With r2SCAN+U shifted to the HSE06 gap, we obtain for SrLaCoRuO6 (Pc, #7) a n∞ of 2.47, an ion-clamped dielectric constant of 6.08, a real part of the complex refractive index at 589 nm of 2.79, a long-wavelength Δn of 0.030, a birefringence at a wavelength of 589 nm of 0.106 and an absorption threshold for vertical transitions at α = 1 μm⁻¹ of 2.36 eV.